DFT results

[r²SCAN+rVV10] α-cristobalite SiO2(101) surface with 4.9 single silanol groups per nm², surface O atom (bonded to Si, and to Hf of the adsorbate; 0.4 Å below the adsorbate-free surface's top heavy atom) beside the adsorbed product of the step O-Hf(C5H5)(NMe2)2* + O3 → O-Hf(NMe2)2(C5H5O3)* (earlier: HfCp(NMe2)3 binds at O-H and loses NMe2 as HNMe2), 0.61 nm⁻² coverage (remark: the product may have lower forms): r(O-Si) = 1.60 Å, d(O–Hf_ads) = 1.97 Å